At the r2SCAN+U level, GaWMoO6 in Pc shows a hole mass (along b) of 7.4 m_e, a hole mass (at 18° from c) of 8.7 m_e and a hole mass (at 18° from the normal to the bc plane) of 8.9 m_e. According to DFT (r2SCAN), Sr2AlGe2 in C2/m, No. 12 has a field gradient Vzz (Al) of 1.04 ×10²¹ V/m², a field gradient's asymmetry (Al) of 0.19, a quadrupole coupling size (Al) of 3.69 MHz and a highest NQR line (Al) of 1.10 MHz. According to r2SCAN+rVV10, Ba3Ag2Zn2P4 in P-3m1, No. 164 has a permittivity at 633 nm (ε1) of 17 and a permittivity at 633 nm (ε2) of 6.7. At the DFT (r2SCAN) level, RhIr3 in I4/mmm shows a states at the Fermi level of 0.92 per eV per atom. According to DFT (r2SCAN), Sc2Ir2Ga in Immm, No. 71 has an absorption of a small sphere in water (400 to 700 nm) of 13 μm²/μm³ and an absorption of a small sphere in water (700 to 1350 nm) of 6.0 μm²/μm³. At the DFT (r2SCAN) level, Mg17PtAl11 in Cm shows a shear modulus of 26.9 GPa, a Young's modulus of 69.9 GPa, a Poisson ratio of 0.30, a density of 2.68 g/cm³, a hydrostatic bulk modulus of 58.1 GPa and a universal anisotropy index of 0.56. According to hybrid DFT (HSE06), Ni4SnSe8 in F-43m, No. 216 has a sizes of the largest moments within atomic spheres (Ni) of 1.14 μB and a sizes of the largest moments within atomic spheres (Se) of 0.15 μB. At the r2SCAN+rVV10 level, Cs2NaAsS4 in C2/m, No. 12 shows a mean Bader charge (Cs) of 0.82 e, a mean Bader charge (Na) of 0.86 e, a mean Bader charge (As) of 1.21 e and a mean Bader charge (S) of -0.93 e. According to DFT (r2SCAN), Ba3Ni2Zn in Pnma, No. 62 has a mean Bader basin volume (Ba) of 33.2 Å³, a mean Bader basin volume (Ni) of 31.4 Å³ and a mean Bader basin volume (Zn) of 23.0 Å³. According to DFT (r2SCAN), Fe6Al2B in P-62m, No. 189 has a net magnetic moment of 1.61 μB/atom. At the DFT (r2SCAN) level, Pd2CrSe4 in P4122 shows a states at the Fermi level per eV per atom of its element (Pd 4d) of 0.40, a states at the Fermi level per eV per atom of its element (Cr 3d) of 0.21 and a states at the Fermi level per eV per atom of its element (Se 4p) of 0.37. According to DFT (r2SCAN), Sr2PtZn3Ga4 in P-4m2, No. 115 has a formation energy of -0.51 eV/atom. According to hybrid DFT (HSE06), Pb2AsAt in R-3m has a calculated band gap with spin-orbit coupling of 0.00 eV. According to DFT (r2SCAN), LuFe2B2 in I4/mmm has a log moment slope with log volume of 0.99 and a hydrostatic bulk modulus of 194 GPa. At the DFT (r2SCAN) level, BaPd3Au9 in C2/m, No. 12 shows a reflectance (450 nm) of 48 %, a reflectance (550 nm) of 50 %, a reflectance (633 nm) of 55 % and a reflectance (650 nm) of 55 %. At the r2SCAN+rVV10 level, Rb2AgBi in Cmcm shows a distance to the next valence band of 0.00 eV.